Simulation summary

1. B-covered Co(0001) surface (atomic B adlayer), 0.85 nm² of surface per periodic cell: r2SCAN+rVV10//rev-vdW-DF2 (remark: not checked against measurements) mean energy of formation per adsorbate from BH₃(g) and H₂(g) at 1.2 per nm² -0.05 eV
2. (100) facet of δ-Ni₂Si (b < a < c setting), Ni-terminated, with adsorbed CHC, 1.05 nm² of surface per periodic cell: optB88-vdW//rev-vdW-DF2 (remark: not checked against measurements) mean energy of formation per adsorbate from CH₄(g) and H₂(g) at 1.0 per nm² 3.25 eV, mean energy of formation per adsorbate from CH₄(g) and H₂(g) at 1.9 per nm² 3.24 eV, mean energy of formation per adsorbate from CH₄(g) and H₂(g) at 2.9 per nm² 3.25 eV, mean energy of formation per adsorbate from CH₄(g) and H₂(g) at 3.8 per nm² 3.26 eV, mean energy of formation per adsorbate from CH₄(g) and H₂(g) at 4.8 per nm² 3.40 eV, mean energy of formation per adsorbate from CH₄(g) and H₂(g) at 5.7 per nm² 3.50 eV
3. adlayer of TiCp on Si/Ti-terminated C54-TiSi2(131) (axes a < b < c), 1.11 nm² of surface per periodic cell: rev-vdW-DF2 (remark: not checked against measurements) ΔEf per adsorbate at 0.9 nm^-2 vs. Ti(s), CH₄(g), H₂(g), mean 3.44 eV, ΔEf per adsorbate at 1.8 nm^-2 vs. Ti(s), CH₄(g), H₂(g), mean 3.40 eV, ΔEf per adsorbate at 2.7 nm^-2 vs. Ti(s), CH₄(g), H₂(g), mean 3.35 eV, ΔEf per adsorbate at 3.6 nm^-2 vs. Ti(s), CH₄(g), H₂(g), mean 3.64 eV, ΔEf per adsorbate at 4.5 nm^-2 vs. Ti(s), CH₄(g), H₂(g), mean 4.07 eV
4. CHC adlayer on the Al-terminated θ-CuAl₂(001) surface, 1.46 nm² of surface per periodic cell: rev-vdW-DF2 (remark: not checked against measurements; the surface itself rearranges; may be far too high, as forms that rebuild the surface were set aside) mean energy of formation per adsorbate from CH₄(g) and H₂(g) at 8.2 per nm² 3.53 eV, mean energy of formation per adsorbate from CH₄(g) and H₂(g) at 9.6 per nm² 3.62 eV
5. iridium (211) surface with adsorbed SiH, 1.09 nm² of surface per periodic cell: RPBE//rev-vdW-DF2 (remark: at best metastable in rev-vdW-DF2; a forced packing, past saturation) mean energy of formation per adsorbate from SiH₄(g) and H₂(g) at 16.4 per nm² -0.67 eV
6. an adlayer of atomic F on Si-terminated hexagonal MoSi2(10-11), 1.07 nm² cell: RPBE//rev-vdW-DF2 (remark: not checked against measurements; the surface itself rearranges; at best metastable in rev-vdW-DF2; may be far too high, as forms that rebuild the surface were set aside) E_f per adsorbate at 15.0 nm⁻² (average, referenced to F₂(g)) -3.60 eV, E_f per adsorbate at 16.9 nm⁻² (average, referenced to F₂(g)) -3.52 eV, E_f per adsorbate at 19.7 nm⁻² (average, referenced to F₂(g)) -3.41 eV
7. adlayer of phosphorus atoms on the Ni/Si-terminated NiSi(010) slab (bulk lattice parameters b < a < c), 1.16 nm² of surface per periodic cell: optB88-vdW//rev-vdW-DF2 (remark: not checked against measurements) mean energy of formation per adsorbate from PH₃(g) and H₂(g) at 14.7 per nm² -0.56 eV
8. NH adlayer on the Si-terminated IrSi(011) surface (axes b < a < c), 1.57 nm² of surface per periodic cell: optB88-vdW//rev-vdW-DF2 (remark: not checked against measurements; the surface itself rearranges; lies above a mixture of thinner and denser layers in rev-vdW-DF2) mean energy of formation per adsorbate from NH₃(g) and H₂(g) at 12.7 per nm² 0.34 eV, mean energy of formation per adsorbate from NH₃(g) and H₂(g) at 14.0 per nm² 0.46 eV, mean energy of formation per adsorbate from NH₃(g) and H₂(g) at 14.6 per nm² 0.54 eV
9. an adlayer of SiH on Si-terminated HfSi(210) (axes b < c < a), 1.07 nm² cell: r2SCAN+rVV10//rev-vdW-DF2 (remark: not checked against measurements; lies above a mixture of thinner and denser layers in rev-vdW-DF2) mean energy of formation per adsorbate from SiH₄(g) and H₂(g) at 5.6 per nm² -0.39 eV
10. P-covered Pt(111) surface (atomic P adlayer), 1.29 nm² of surface per periodic cell: r2SCAN+rVV10//rev-vdW-DF2 (remark: the surface itself rearranges) mean energy of formation per adsorbate from PH₃(g) and H₂(g) at 9.3 per nm² -1.48 eV, mean energy of formation per adsorbate from PH₃(g) and H₂(g) at 11.7 per nm² -1.18 eV
11. (110) facet of CoAl, Al/Co-terminated, with adsorbed CH₃C, 0.91 nm² of surface per periodic cell: r2SCAN+rVV10//rev-vdW-DF2 (remark: not checked against measurements; the slab's lower magnetic state isn't used) mean energy of formation per adsorbate from CH₄(g) and H₂(g) at 1.1 per nm² 1.27 eV, mean energy of formation per adsorbate from CH₄(g) and H₂(g) at 2.2 per nm² 1.25 eV, mean energy of formation per adsorbate from CH₄(g) and H₂(g) at 3.3 per nm² 1.25 eV, mean energy of formation per adsorbate from CH₄(g) and H₂(g) at 4.4 per nm² 1.23 eV
12. an adlayer of atomic Si on Si-terminated tetragonal WSi2(112), 1.24 nm² cell: optB88-vdW//rev-vdW-DF2 (remark: not checked against measurements; at best metastable in rev-vdW-DF2) mean energy of formation per adsorbate from SiH₄(g) and H₂(g) at 19.3 per nm² 0.29 eV
13. rhodium (111) surface with adsorbed SiH, 1.01 nm² of surface per periodic cell: RPBE//rev-vdW-DF2 mean energy of formation per adsorbate from SiH₄(g) and H₂(g) at 1.0 per nm² -1.40 eV, mean energy of formation per adsorbate from SiH₄(g) and H₂(g) at 4.0 per nm² -1.43 eV, mean energy of formation per adsorbate from SiH₄(g) and H₂(g) at 6.0 per nm² -1.42 eV, mean energy of formation per adsorbate from SiH₄(g) and H₂(g) at 7.9 per nm² -1.37 eV, mean energy of formation per adsorbate from SiH₄(g) and H₂(g) at 9.9 per nm² -1.24 eV, mean energy of formation per adsorbate from SiH₄(g) and H₂(g) at 12.9 per nm² -0.92 eV
14. Al-terminated Al₃Ta(110) with an adlayer of (CH₃)₃CN, 1.86 nm² of surface per periodic cell: r2SCAN+rVV10//rev-vdW-DF2 (remark: not checked against measurements; the surface itself rearranges; at best metastable in rev-vdW-DF2; lies above a mixture of thinner and denser layers in rev-vdW-DF2; may be far too high, as forms that rebuild the surface were set aside) average formation energy ΔE_form per adsorbed species at 4.8 adsorbates/nm², with gaseous CH₄, NH₃ and H₂ as references 3.71 eV
15. overlayer of SiF on Si-terminated TiSi(210) (b < c < a setting), 0.97 nm² of surface per periodic cell: optB88-vdW//rev-vdW-DF2 (remark: not checked against measurements) average formation energy ΔE_form per adsorbed species at 1.0 adsorbates/nm², with gaseous HF, SiH₄ and H₂ as references -1.12 eV, average formation energy ΔE_form per adsorbed species at 6.2 adsorbates/nm², with gaseous HF, SiH₄ and H₂ as references -1.47 eV, average formation energy ΔE_form per adsorbed species at 8.2 adsorbates/nm², with gaseous HF, SiH₄ and H₂ as references -1.44 eV, average formation energy ΔE_form per adsorbed species at 10.3 adsorbates/nm², with gaseous HF, SiH₄ and H₂ as references -1.41 eV, average formation energy ΔE_form per adsorbed species at 12.3 adsorbates/nm², with gaseous HF, SiH₄ and H₂ as references -1.28 eV, average formation energy ΔE_form per adsorbed species at 13.3 adsorbates/nm², with gaseous HF, SiH₄ and H₂ as references -1.18 eV
16. tungsten (110) surface with adsorbed Al(CH₃), 1.14 nm² of surface per periodic cell: optB88-vdW//rev-vdW-DF2 (remark: not checked against measurements) ΔEf per adsorbate at 0.9 nm^-2 vs. Al(s), CH₄(g), H₂(g), mean -0.87 eV, ΔEf per adsorbate at 5.3 nm^-2 vs. Al(s), CH₄(g), H₂(g), mean -1.07 eV, ΔEf per adsorbate at 7.0 nm^-2 vs. Al(s), CH₄(g), H₂(g), mean -1.08 eV, ΔEf per adsorbate at 8.8 nm^-2 vs. Al(s), CH₄(g), H₂(g), mean -1.02 eV, ΔEf per adsorbate at 10.5 nm^-2 vs. Al(s), CH₄(g), H₂(g), mean -0.79 eV
17. an adlayer of CH3O on Si-terminated Mo5Si3(110), 1.01 nm² cell: optB88-vdW//rev-vdW-DF2 (remark: not checked against measurements; the surface itself rearranges; at best metastable in rev-vdW-DF2) average formation energy ΔE_form per adsorbed species at 11.9 adsorbates/nm², with gaseous CH₄, H₂O and H₂ as references 0.67 eV
18. Cl/NiSi₂(111) adlayer system with atomic Cl on the Si termination, 1.15 nm² of surface per periodic cell: r2SCAN+rVV10//rev-vdW-DF2 (remark: not checked against measurements; the surface itself rearranges) E_f per adsorbate at 8.7 nm⁻² (average, referenced to Cl₂(g)) -2.06 eV, E_f per adsorbate at 9.5 nm⁻² (average, referenced to Cl₂(g)) -1.96 eV, E_f per adsorbate at 11.3 nm⁻² (average, referenced to Cl₂(g)) -1.80 eV
19. adsorbed layer of I atoms on Al/Sc-terminated Al₃Sc(111), 1.16 nm² of surface per periodic cell: RPBE//rev-vdW-DF2 (remark: not checked against measurements) E_f per adsorbate at 0.9 nm⁻² (average, referenced to I2(g)) -1.52 eV, E_f per adsorbate at 1.7 nm⁻² (average, referenced to I2(g)) -1.52 eV, E_f per adsorbate at 2.6 nm⁻² (average, referenced to I2(g)) -1.49 eV, E_f per adsorbate at 3.4 nm⁻² (average, referenced to I2(g)) -1.47 eV, E_f per adsorbate at 4.3 nm⁻² (average, referenced to I2(g)) -1.37 eV, E_f per adsorbate at 5.2 nm⁻² (average, referenced to I2(g)) -1.30 eV
20. copper (111) surface with adsorbed NH₂, 0.9 nm² of surface per periodic cell: r2SCAN+rVV10//rev-vdW-DF2 (remark: a forced packing, past saturation) mean energy of formation per adsorbate from NH₃(g) and H₂(g) at 14.4 per nm² 0.72 eV
21. adsorbed layer of H atoms on Al/Ir-terminated IrAl(110), 1.02 nm² of surface per periodic cell: rev-vdW-DF2 (remark: not checked against measurements) E_f per adsorbate at 15.6 nm⁻² (average, referenced to H₂(g)) -0.51 eV, E_f per adsorbate at 17.6 nm⁻² (average, referenced to H₂(g)) -0.39 eV, E_f per adsorbate at 21.5 nm⁻² (average, referenced to H₂(g)) -0.20 eV, E_f per adsorbate at 23.5 nm⁻² (average, referenced to H₂(g)) -0.13 eV
22. Cp adlayer on silicon-terminated TaSi₂(101̄2), 2.04 nm² of surface per periodic cell: r2SCAN+rVV10//rev-vdW-DF2 (remark: not checked against measurements) mean energy of formation per adsorbate from CH₄(g) and H₂(g) at 3.9 per nm² 6.31 eV, mean energy of formation per adsorbate from CH₄(g) and H₂(g) at 4.9 per nm² 6.49 eV
23. NH₂-covered Al-terminated γ-TiAl(110), 1.37 nm² of surface per periodic cell: r2SCAN+rVV10//rev-vdW-DF2 (remark: not checked against measurements; the surface itself rearranges; at best metastable in rev-vdW-DF2; the slab's lower magnetic state isn't used) mean energy of formation per adsorbate from NH₃(g) and H₂(g) at 13.1 per nm² -0.59 eV, mean energy of formation per adsorbate from NH₃(g) and H₂(g) at 16.1 per nm² -0.39 eV
24. molybdenum (110) surface with adsorbed HCOO, 1.12 nm² of surface per periodic cell: r2SCAN+rVV10//rev-vdW-DF2 average formation energy ΔE_form per adsorbed species at 11.6 adsorbates/nm², with gaseous H₂O, CH₄ and H₂ as references 1.15 eV
25. an adlayer of atomic Cl on Co/Si-terminated CoSi2(110), 1.21 nm² cell: rev-vdW-DF2 (remark: not checked against measurements; lies above a mixture of thinner and denser layers in rev-vdW-DF2) E_f per adsorbate at 12.4 nm⁻² (average, referenced to Cl₂(g)) -1.36 eV
26. Al-terminated RuAl(100) with an adlayer of Al(CH₃), 1.07 nm² of surface per periodic cell: r2SCAN+rVV10//rev-vdW-DF2 (remark: not checked against measurements) ΔEf per adsorbate at 0.9 nm^-2 vs. Al(s), CH₄(g), H₂(g), mean 1.31 eV, ΔEf per adsorbate at 4.7 nm^-2 vs. Al(s), CH₄(g), H₂(g), mean 0.27 eV, ΔEf per adsorbate at 6.5 nm^-2 vs. Al(s), CH₄(g), H₂(g), mean 0.26 eV, ΔEf per adsorbate at 8.4 nm^-2 vs. Al(s), CH₄(g), H₂(g), mean 0.43 eV, ΔEf per adsorbate at 9.3 nm^-2 vs. Al(s), CH₄(g), H₂(g), mean 0.49 eV
27. Si-terminated Mo₃Si(110) with an adlayer of (CH₃)₃CN, 2.03 nm² of surface per periodic cell: rev-vdW-DF2 (remark: not checked against measurements; a forced packing, past saturation; lies above a mixture of thinner and denser layers in rev-vdW-DF2) average formation energy ΔE_form per adsorbed species at 4.4 adsorbates/nm², with gaseous CH₄, NH₃ and H₂ as references 2.99 eV
28. SiF* adlayer on Si-terminated ZrSi₂(021) (cell axes c < a < b), 0.92 nm² of surface per periodic cell: r2SCAN+rVV10//rev-vdW-DF2 (remark: not checked against measurements) average formation energy ΔE_form per adsorbed species at 1.1 adsorbates/nm², with gaseous HF, SiH₄ and H₂ as references -2.04 eV, average formation energy ΔE_form per adsorbed species at 4.4 adsorbates/nm², with gaseous HF, SiH₄ and H₂ as references -1.60 eV, average formation energy ΔE_form per adsorbed species at 6.6 adsorbates/nm², with gaseous HF, SiH₄ and H₂ as references -1.44 eV, average formation energy ΔE_form per adsorbed species at 8.7 adsorbates/nm², with gaseous HF, SiH₄ and H₂ as references -1.40 eV, average formation energy ΔE_form per adsorbed species at 10.9 adsorbates/nm², with gaseous HF, SiH₄ and H₂ as references -1.33 eV, average formation energy ΔE_form per adsorbed species at 14.2 adsorbates/nm², with gaseous HF, SiH₄ and H₂ as references -1.02 eV
29. PtSi(011) (axes b < a < c), Si-terminated, with an atomic Pt adlayer, 1.58 nm² of surface per periodic cell: optB88-vdW//rev-vdW-DF2 (remark: not checked against measurements; lies above a mixture of thinner and denser layers in rev-vdW-DF2) adsorbate formation energy averaged over the layer, 2.5 nm⁻², taking Pt(s) as the zero of energy for Pt 0.20 eV
30. layer of CH₃O adsorbed on the (001) face of beta-Mo₂N terminated by both molybdenum and nitrogen, 1.08 nm² of surface per periodic cell: RPBE//rev-vdW-DF2 (remark: not checked against measurements) average formation energy ΔE_form per adsorbed species at 9.3 adsorbates/nm², with gaseous CH₄, H₂O and H₂ as references 1.02 eV, average formation energy ΔE_form per adsorbed species at 11.1 adsorbates/nm², with gaseous CH₄, H₂O and H₂ as references 1.43 eV
31. (110) facet of NiAl, Al/Ni-terminated, with adsorbed CH₃C, 0.94 nm² of surface per periodic cell: optB88-vdW//rev-vdW-DF2 (remark: not checked against measurements) mean energy of formation per adsorbate from CH₄(g) and H₂(g) at 7.5 per nm² 2.21 eV, mean energy of formation per adsorbate from CH₄(g) and H₂(g) at 8.5 per nm² 2.24 eV, mean energy of formation per adsorbate from CH₄(g) and H₂(g) at 9.6 per nm² 2.54 eV
32. adsorbate layer of CH₂CHCH₂ on Si-terminated RhSi(011) with the MnP structure (axes c > a > b), 1.58 nm² of surface per periodic cell: r2SCAN+rVV10//rev-vdW-DF2 (remark: not checked against measurements) mean energy of formation per adsorbate from CH₄(g) and H₂(g) at 0.6 per nm² 2.38 eV, mean energy of formation per adsorbate from CH₄(g) and H₂(g) at 1.9 per nm² 2.44 eV, mean energy of formation per adsorbate from CH₄(g) and H₂(g) at 2.5 per nm² 2.47 eV, mean energy of formation per adsorbate from CH₄(g) and H₂(g) at 3.8 per nm² 2.61 eV, mean energy of formation per adsorbate from CH₄(g) and H₂(g) at 4.4 per nm² 2.66 eV, mean energy of formation per adsorbate from CH₄(g) and H₂(g) at 5.1 per nm² 2.78 eV